First-principles data

When Ga2ZnHf (P4/mmm) is calculated with phonons alone in r2SCAN, at 300 K, the electronic mean free path ℓ at T = 300 K calculated with r²SCAN is 16.5 nm.

When CoYGe2 (Cmcm) is calculated with phonons alone in r2SCAN, at 300 K, the electronic mean free path ℓ at T = 300 K calculated with r²SCAN is 6.6 nm.